Simulation summary

formula	symmetry	system	theory	remark	result
Ba2AlTaO6	P4/mmm	-	DFT (PBE)	-	elastic constant C33 209.3 GPa; elastic constant C44 118.3 GPa
fluorite HfH2	-	-	MACE-MPA-0 (machine-learned potential)	without LO-TO splitting	top optical phonon 1280 cm⁻¹
Si5C4Ge	I-4m2	+1% uniaxial strain along [001]	DFT-LDA	-	density of states within about 0.2 eV of the Fermi level 0.136 states/eV per atom
NaPb3	P4/mmm	-	SCAN	-	density of states within about 0.4 eV of the Fermi level 0.401 states/eV per atom